A C atom (in CF; bonded to F, and to O and Al of the surface) of reacted CF2 (split into CF (on Al and O) and F (on Al)) on bare amorphous Al2O3 (coverage 0.90 per nm²) was studied in r2SCAN on r2SCAN+rVV10 geometries (remark: one small patch, and a learned potential made the glass; other products may be lower), where its Bader charge of C (ground state) equals 1.14 e.
A C atom (in C6H6N; bonded to H and 2 C; one of 5 alike) of the adsorbed product of the step OH* + aniline → NHPh* + H2O on hydroxylated hexagonal La2O3(0001), with 10.0 OH per nm² (coverage 0.83 per nm²) was studied in r2SCAN on r2SCAN+rVV10 geometries (remark: one of several forms of this termination; the surface is metastable, as it has a lower form; the product may have lower forms), where its Bader charge of C (ground state) equals -0.06 e and its range of the initial-state C 1s shifts over the like atoms (highest less lowest) equals 0.42 eV.